Calculated properties

formula, space group, functional, atomic volume [A^3/atom]
Hf8ZrTi3N4, C2/m, r²SCAN, 16.5